{"formula": "Al₃Sc", "sg": "Pm3̄m, No. 221", "case": "dissolved Re, rich limits from the elemental reference phases or the onset of spontaneous vacancy formation, neglecting secondary compound phases", "xc": "optB86b-vdW on r2SCAN geometries", "remark": "the same calculation in r2SCAN missed its lab check", "equilibrium Ea for Al-vacancy-assisted diffusion from the ground-state site, Al-rich [eV]": 3.70, "activation energy for Al-vacancy-mediated diffusion at equilibrium under Sc-rich conditions, referenced to the most stable site [eV]": 3.06}
{"formula": "bare Cu(111)", "case": "C atom (bonded to 3 H and C) of intact adsorbed C2H5, coverage 1.14 per nm²", "xc": "PBEsol ΔSCF on r2SCAN+rVV10 geometries", "C 1s core-level binding energy (CLBE, Fermi-level reference, aligned to one measured peak) [eV]": 284.36}
{"formula": "CuAu-I ordered InGaAs2", "sg": "P-4m2", "case": "In on As's site, an ordered alloy, in its lowest form at each charge", "xc": "DFT-r2SCAN", "remark": "the spin is unsure; not checked against measurements", "lowest eigenvalue of the elastic dipole tensor in charge state +1, with the Fermi level at the VBM (positive for lattice expansion) [eV]": -1.6, "intermediate principal component of the defect elastic dipole in charge state +1, Fermi energy at the valence-band maximum, positive for a defect that expands the host [eV]": 5.7, "maximum principal elastic dipole, charge +1, EF − E_VBM = 0 (positive for expansion) [eV]": 13.9}
{"formula": "reaction IrCp(CO)2* → Ir(cyclo[CCHCHCHCH])(CO)2* + H* on Ir(211) precovered with 5.5 H per nm²", "case": "lateral cell area: 1.82 nm²", "xc": "harmonic transition-state theory on rev-vdW-DF2", "remark": "this method missed its lab check on clean surfaces' barriers; an adsorbate's ring lies on the surface, and has nearly left its metal; may be too fast, as any rise to the separated fragments isn't counted", "log10 of the rate constant of the forward reaction in s⁻¹ at 200 °C": 7.3, "log10 of the rate constant of the forward reaction in s⁻¹ at 300 °C": 8.5, "log10 of the rate constant of the forward reaction in s⁻¹ at 400 °C": 9.4}
{"formula": "amorphous indium-gallium oxide (1:1 In:Ga)", "case": "Ga atom (bonded to 4 O; 3.86 Å from the defect) at an O vacancy holding one H (charge -1; as H on metal; the missing O was bonded to 3 In and 1 Ga; nearest metals Ga at 1.5 Å, In at 2.4 Å, In at 2.4 Å, In at 2.5 Å and Ga at 3.6 Å)", "xc": "DFT-r2SCAN", "remark": "such values missed their lab check; a learned potential made the glass; it may ionize in a larger cell; metals trap two of the electrons, and in HSE06 such forms are almost never as stable as charge +1", "NQCC C_Q for Ga-71 [MHz]": 15.2, "asymmetry ηQ of the quadrupole coupling tensor": 0.67}
{"formula": "a Si vacancy with added 4 H near the interface of HfO2/SiO2 on Si0.75Ge0.25(001) strained to Si", "case": "3.1 Å into the Si0.75Ge0.25 from interface 1, the upper (001) face of Si0.75Ge0.25 against SiO2", "xc": "HISS", "remark": "one site in one model; the defect moves or rebonds away from this site; not checked against measurements", "Eb relative to 4 isolated H atoms (Eb > 0 if bound), EF at the conduction band minimum of Si₀.₇₅Ge₀.₂₅ [eV]": 12.03}
{"formula": "amorphous Si₃N₄ substrate covered with NH₂ at 4.3 per nm² and NH at 4.3 per nm²", "case": "etch step (*N)2SiF2 + HF(g) + HF(g) → (*N)SiF3 + *NH + HF(g) (HF breaking the Si-N back bond, with a second HF as the proton's relay; once the site has reacted with 1 HF), Si center, neighbors before reaction F (1.59 Å), F (1.60 Å), N (1.71 Å) and N (1.73 Å), scission of the 1.71 Å bond, 1.16 nm² cell", "xc": "rev-vdW-DF2//r2SCAN+rVV10", "remark": "r2SCAN+rVV10 missed its lab check on barriers; a higher saddle may lie on the way; a proton is already shared or passed in the adsorbed state; its edge-sharing tetrahedra may be unusually reactive; one patch of a glass that a learned potential made; one site of one small amorphous model; the surface is metastable, as it has a lower form", "E(TS) − E(adsorbed reactants) [eV]": 1.17}
{"formula": "the reaction SiBrCl3* → SiBrCl2* + Cl* on Si/Ti-terminated C54-TiSi2(131) (axes a < b < c)", "xc": "rev-vdW-DF2", "silicon-chlorine distance in the activated complex (bond being broken) [Å]": 2.18, "ν_imag of the transition state (magnitude, slab frozen) [cm^-1]": 61, "net Bader charge of the adsorbate at the transition state [e]": -0.35, "zero-point energy correction to the forward activation energy [eV]": -0.02}